Hf(NH)F₃ + H → Hf(NH)F₂ + HF reaction with all species adsorbed on Hf/N-terminated HfN(100) by RPBE//rev-vdW-DF2 (remark: freeing the products takes more than this barrier; a much lower path may exist; no saddle, and the path may rise further; a reactant or product has no intact minimum) -> barrier along the proposed path, relative to the separately adsorbed reactants 2.82 eV
reaction of adsorbed RhCl(CO)$_2$ with adsorbed Al to give adsorbed Rh(CO)$_2$ and adsorbed AlCl on Rh(111) pre-covered with 11.9 Al atoms per nm², surface cell area 1.01 nm² by RPBE//rev-vdW-DF2 (remark: a bond is so stretched that an adsorbate may be little more than its pieces; an adsorbed state may be short-lived; it may split as it lands; the surface itself rearranges; the layer rearranges into a higher form than its reference, and a lower one may exist; the search may have missed a lower arrangement of the layer; the barrier may be too low, as DFT didn't follow the whole path; no saddle, as the path falls straight to the products) -> barrier along the proposed path, relative to the separately adsorbed reactants 0.04 eV
reaction TaH3Cp2* + H* → TaH2Cp2* + H2* on N-terminated ε-TaN(10-11) by rev-vdW-DF2 (remark: this method missed its lab check; an adsorbate's ring lies on the surface, and has nearly left its metal; the barrier may be far too high, as the path may not begin at the reactant's lowest pose; no saddle, and the path may rise further; a reactant or product has no intact minimum) -> barrier along the proposed path, relative to the separately adsorbed reactants 2.93 eV
elementary step MoO$_2$Br$_2$* + SiI$_3$* → MoO$_2$Br* + SiBrI$_3$* on Si-terminated Mo$_5$Si$_3$(110) by RPBE//rev-vdW-DF2 (remark: close to its periodic image, so may depend on the cell's size; the barrier may be far too high, as the top wasn't joined to the reactant; no saddle, as the path falls straight to the products) -> barrier along the proposed path, relative to the separately adsorbed reactants 0.19 eV
surface step MoBr$_2$* + H* → MoBr* + HBr* on the Mo/Si-terminated (110) surface of tetragonal MoSi$_2$ by RPBE//rev-vdW-DF2 (remark: no saddle, and the path may rise further) -> barrier along the proposed path, relative to the separately adsorbed reactants 1.88 eV